DFT results

[DFT (PBEsol)] polar Pca2₁ phase of ZrO₂ with 12.5 cat.% Y and compensating vacancies on 3.12% of O sites, (111) layer strained biaxially by +2%, random alloy modelled by a single Zr₂₈Y₄O₆₂ SQS, no domain walls, long axis as 1 and polarization direction as 3, fluorite taken as the nonpolar reference (remark: not checked against measurements; the polar phase is strongly distorted; a more distorted form of the stress-free polar phase is lower; functionals disagree widely): piezoelectric constant d33,f of a clamped film (along its normal) = 6.80 pm/V
[rev-vdW-DF2//r²SCAN+rVV10] a-HfO₂ with an OH site density of 6.7 sites/nm², reaction [C6H5N]H* + HfCp2Me2 → [C6H5N]Hf(C5H5)2Me* + CH4 (HfCp2Me2 = bis(cyclopentadienyl)dimethylhafnium) at a full inhibitor layer of aniline (bound by aniline + OH* → C6H6N* + H2O; 4.2 per nm²), less one molecule per cell,, cell footprint 1.19 nm² (remark: not checked against measurements; one patch of a glass that a learned potential made): transition-state energy (relative to the separated reactants) = 1.16 eV, activation barrier (from the adsorbed state) = 1.83 eV, reaction energy (from the separated reactants to the adsorbed products) = 0.25 eV, reaction energy (from the separated reactants to the separated products) = -0.52 eV
[r²SCAN-D4//ωB97X-D3(BJ)] gas-phase dissociative electron attachment e⁻ + SnMe(CF3) → Sn(CF3)⁻ + CH3 (remark: not checked against measurements): thermochemical threshold energy at 0 K = 0.42 eV
[DD-r²SCAN + one-dimensional multiphonon theory with HSE06 coupling] MgO (magnesium monoxide), P_O, total spin moment of 1 μB in the +2 charge state and 2 μB in the +1 charge state (remark: one charge is never the lowest (negative U); a lower electronic state was found; one vibration describes it poorly; other routes probably dominate; such values missed their lab check badly, and real capture can be far faster): direct multiphonon capture cross-section at 300 K (electron capture at charge +2) = 9.8e-22 cm²
[ωB97M-V/SMD//B3LYP-D4] aqueous reaction of water with the Ga₂O₃ model cluster GaF₂(H₂O)-OGa(OH)₂(H₂O) that breaks the Ga–O bond, hydrolysis in pure H₂O, 3 explicit waters in addition to the reactants (remark: this method missed its lab check; includes the metal's uptake of water; the metal may hold too few waters; forms with a further bridge, which can be much lower, were left out): electronic energy of the reactant complex relative to the separated reactants = -103.3 kJ/mol, electronic energy of the transition state relative to the separated reactants (Ga-O breaks) = -55.3 kJ/mol, electronic energy of the product complex relative to the separated reactants = -73.8 kJ/mol
[r²SCAN on r²SCAN+rVV10 geometries] freestanding (111) film of cubic-phase CeO₂ (fluorite, space group Fm-3m) with a thickness of 5 cation layers, with 1 adsorbed H₂O per face in a 51 Å² surface unit cell (remark: the same calculation in r2SCAN+rVV10 missed its lab check): surface energy (mean of both faces, relative to the crystal and free H2O at 0 K) = 0.65 J/m2, energy change from the bare film (per H2O taken up, negative if favorable) = -0.602 eV
[r²SCAN+rVV10] tetragonal (P42/nmc) ZrO2 with Ce on 6.25% of the cation sites, clamped to the polar phase's (111) plane at -3% biaxial strain, in its own lowest orientation, one quasi-random Zr30Ce2O64 cell (remark: the tetragonal cell is distorted, and is tetragonal only on average): mean Born effective charge of Ce = 5.44 e, mean Born effective charge of Zr = 5.30 e, mean Born effective charge of O = -2.65 e
[HSE06 ΔSCF on r²SCAN+rVV10 geometries] (101) surface of α-cristobalite SiO₂ with a single-silanol density of 4.9 nm⁻², C atom (in CH4AlO; bonded to 3 H and Al) of the adsorbed product of the step O-AlMe2* + H2O → O-AlMe(OH)* + CH4 (earlier: AlMe3 monomer binds at O-H and loses Me as CH4), surface coverage 0.61 nm⁻² (remark: its lab check passed, but had no case like this; the product may have lower forms): core-level C 1s binding energy (from the vacuum level of the adsorbate-free surface, calibrated to one measured line) = 289.16 eV
[DD-PBE0 on HSE06 geometries] C (carbon) [Fd3̄m, no. 227], nearest-neighbor Cᵢ–Hᵢ pair, charge 0, spin 1/2, about Cs symmetry, nucleus: C with 4 C at 1.44 to 1.58 Å, 2.23 Å from the atom with the most spin, mean of 2 alike: isotropic ¹³C hyperfine coupling a = 61.8 MHz, axial ¹³C hyperfine coupling b (A∥ = a + 2b) = 5.89 MHz, net spin on the atom (in its Voronoi cell) = 0.043 electrons
[optB88-vdW//rev-vdW-DF2] SiH₂Cl₂ adsorbed on Si-terminated t-WSi₂(112) (remark: the same calculation in rev-vdW-DF2 missed its lab check on binding energies): harmonic free energy of adsorption at 10 Pa (200 °C) = 0.70 eV, harmonic free energy of adsorption at 10 Pa (300 °C) = 0.93 eV, harmonic free energy of adsorption at 10 Pa (400 °C) = 1.15 eV
[rev-vdW-DF2] B in place of one Al atom 5.3 Å below the Al-terminated Al3Ta(110) surface: height of B above the clean surface's top atoms = -5.43 Å, displacement of B from the lattice site = 0.09 Å, distance from B to the nearest Al = 2.59 Å, distance from B to the nearest Ta = 2.78 Å, Bader charge of B = -1.17 e, largest displacement of a host atom = 0.21 Å
[r²SCAN-D4//PBE0-D3(BJ)] gas-phase reaction Sn(NiPr2)4 → SnH(NiPr2)3 + iPrN=CMe2 (remark: not checked against measurements): reaction enthalpy at 298 K = 18.7 kJ/mol